Simulation summary

Q: What does GGA-PBEsol give for potassium tantalum niobium oxide (K2TaNbO6) [#225]?
A: The atomic volume is 12.6 Å^3/atom.

Q: What does SevenNet-l3i5 (machine-learned potential) give for NiPdSn8 intermetallic [#21]?
A: The atomic volume is 24.0 Å^3/atom.